Calculated properties

LaZn2Al2 [I4/mmm] by DFT (r2SCAN) → Re ε$_r$ at 633 nm wavelength 1.7, absorptive part ε$_2$ of the complex permittivity for 633 nm light 24
Sc4Ir2PtZn [R-3m] by DFT (r2SCAN) → avg. Bader vol. (Sc) 10.1 Å3, avg. Bader vol. (Ir) 27.3 Å3, avg. Bader vol. (Pt) 24.7 Å3, avg. Bader vol. (Zn) 17.9 Å3